AM05 run on ordered Sr₁.₅Ca₁.₅Zn₂Ga (P3m1, No. 156) (remark: doubtful: it includes the strain energy of another functional's geometry) finished: energy of mixing from Ca3Zn2Ga and Sr3Zn2Ga in the P-3m1 structure = 10.98 meV/atom